Calculated properties

compound; space group; case; functional; remark; result
cubic InP; F-43m, no. 216; V_P–C_P, charge 0, C1 symmetry, local vibrational mode: the 3rd highest of 3, mainly a stretch of In-C; PBEsol at r²SCAN's lattice; -; harmonic frequency calculated in the 64-atom host supercell with one k-point 463 1/cm
Mo(110) with no preadsorbed species; -; "band of the rock of CH3 bonded to three Mo (the higher in wavenumber of 2 such; one mode per cell) at the reacting site after the step Pt(MeCp)Me3 → Pt(MeCp)Me2* + Me*, computational cell 1.1 nm² in area"; r²SCAN+rVV10; "such values missed their lab check in r2SCAN+rVV10; other bonds also changed, which the equation doesn't show; the product may have lower forms"; "harmonic frequency ω 676 1/cm; harmonic vibrational frequency upon H-to-D isotopic substitution 503 1/cm"
bare Ir(111); -; band of the antisymmetric C-H stretch of CH2 bonded to C and Ir (one mode per cell) at the reacting site before the step Et* + H* → C2H6 (earlier: C2H6 dissociates at a bond to H), 1.0 nm² cell; rev-vdW-DF2; such values missed their lab check in r2SCAN+rVV10; harmonic frequency ω 2993 1/cm
zircon-type ZrSiO4; -; H_i–H_i, charge 0, C2 symmetry, local vibrational mode: the highest of 2, mainly a stretch of H-H; RPBE at r²SCAN's lattice; -; harmonic frequency ω 4343 1/cm
Ru(0001) with no preadsorbed species; -; "band of the in-plane vibration of H bonded to three Ru (the lower in wavenumber of 2 such; 2 modes per cell) at the reacting site after the step SiH2* → SiH* + H* (earlier: SiH4 dissociates at its bond to H, then the fragment gives H to the face), computational cell 1.0 nm² in area"; rev-vdW-DF2; "such values missed their lab check in r2SCAN+rVV10; one H had left the Si atom beforehand, which the equation doesn't show; the product may have lower forms"; harmonic vibrational frequency (intensity-weighted average) 716 1/cm
α-Ge; -; H_i–Al_Ge, at the measured lattice, charge 0, Cs symmetry, local vibrational mode: the highest of 5, an asymmetric Ge-H-Al stretch; r2SCAN; "the cell may be too small; rough, as the stretch pulls hard on its neighbours"; "harmonic frequency ω 2111 1/cm; harmonic frequency calculated in the 64-atom host supercell with one k-point 2045 1/cm; harmonic vibrational frequency of the deuterated defect (H → D) 1500 1/cm"
amorphous InGaZnO4 with no adsorbates; -; band of the antisymmetric deformation of CH3 bonded to two Zn (2 modes per cell) at the reacting site after the step AlMe2* → AlMe* + Me* (earlier: AlMe3 monomer dissociates at its bond to Me), computational cell 1.2 nm² in area; PBEsol; "such values missed their lab check in r2SCAN+rVV10; one small patch, and a learned potential made the glass; the product may have lower forms"; harmonic vibrational frequency (intensity-weighted average) 1382 1/cm
bare rutile SnO2(110); -; "band of the skeletal bend at Sn bonded to six O (mixed with the Hf-O stretch of O bonded to Hf and three Sn; skeletal bend at Hf bonded to three Cl and three O; one mode per cell) at the reacting site after the step HfCl4 → HfCl3* + Cl*, 1.3 nm² cell"; r²SCAN+rVV10; "such values missed their lab check in r2SCAN+rVV10; the product may have lower forms; less sure, as it couples to atoms that were held"; harmonic frequency ω 370 1/cm
Si(100)-(2×1), with one H on each dimer atom; -; "band of the skeletal bend at Si bonded to C, two O and Si (mixed with the motion of the slab's own bonds; the 3rd highest in wavenumber of 3 such; one mode per cell) at the reacting site after the step Si-H* + SiPh(OMe)3 → Si-SiPh(OMe)2* + MeOH, 1.2 nm² cell"; PBEsol; "the product may have lower forms; less sure, as it couples to atoms that were held"; harmonic frequency ω 296 1/cm
α-cristobalite SiO2(101) slab bearing 4.9 single silanols (≡Si-OH) per square nanometer of surface; -; band of the O-H stretch of weakly hydrogen-bonded OH bonded to Si (one mode per cell) at the reacting site before the step Hf-O-H* + SiMe3(NMe2) → Hf-O-SiMe3* + HNMe2 (earlier: HfCl4 binds at O-H and loses Cl as HCl, then H2O replaces the grafted group's Cl with OH, releasing HCl (three times)), computational cell 1.6 nm² in area; PBEsol; such values missed their lab check in r2SCAN+rVV10; harmonic frequency ω 3479 1/cm
cubic Sc2O3; Ia-3, no. 206; V_Sc–N_O, charge +4, C1 symmetry, local vibrational mode: the 3rd highest of 5 found about its light atoms, mostly of atoms other than the defect's N; r2SCAN; its lab check passed, but had no case like this; "harmonic frequency ω 1071 1/cm; harmonic LVM frequency (defect nitrogen as ¹⁵N instead of ¹⁴N) 1069 1/cm"
β-Si3N4(0001) with 6.0 NH2 and 6.0 NH per nm²; -; band of the Ru-C stretch of CH bonded to two C and Ru (2 modes per cell) at the reacting site after the step N-H* + RuCp2 → N-Ru(C5H5)* + CpH, 1.5 nm² cell; r²SCAN+rVV10; "such values missed their lab check in r2SCAN+rVV10; the product may have lower forms; less sure, as it couples to atoms that were held"; "harmonic vibrational frequency (intensity-weighted average) 452 1/cm; harmonic vibrational frequency upon H-to-D isotopic substitution 428 1/cm"
α-Al2O3(0001) (hydroxylated, bridging OH: 15.3 nm⁻²); -; "band of the rock of CH3 bonded to Si (mixed with the bend of OH bonded to two Al; the highest in wavenumber of 3 such; 3 modes per cell) at the reacting site before the step O-SiMe3* + AlMe3 → O-AlMe2* + SiMe4 (earlier: SiMe3(NMe2) binds at O-H and loses NMe2 as HNMe2), computational cell 1.4 nm² in area"; rev-vdW-DF2; such values missed their lab check in r2SCAN+rVV10; harmonic vibrational frequency (intensity-weighted average) 820 1/cm
AlN(10-10) with NH2 and H coadsorbed one per site on all first-layer Al and N atoms respectively; -; band of the antisymmetric Al-N stretch of NH bonded to three Al (one mode per cell) at the reacting site after the step N-H* + HfCl4 → N-HfCl3* + HCl, computational cell 0.9 nm² in area; PBEsol; "the product may have lower forms; less sure, as it couples to atoms that were held"; harmonic frequency ω 687 1/cm
ZrHfO4; Pc, no. 7; O_i–O_i, polar orthorhombic phase, Hf and Zr in alternate (001) planes, charge 0, at a 3-fold site of O, C1 symmetry, local vibrational mode: the 2nd highest of 2, mainly a stretch of O-O; RPBE at r²SCAN's lattice; "its lab check passed, but had no case like this; the structure may be metastable in r2SCAN"; harmonic frequency ω 885 1/cm
zinc-blende AlAs; F-43m; Be on Al's site next to Si on Al's site, charge 0, Cs symmetry, local vibrational mode: the 3rd highest of 3; RPBE at r²SCAN's lattice; may lie within the host's longitudinal optical band; harmonic frequency calculated in the 64-atom host supercell with one k-point 432 1/cm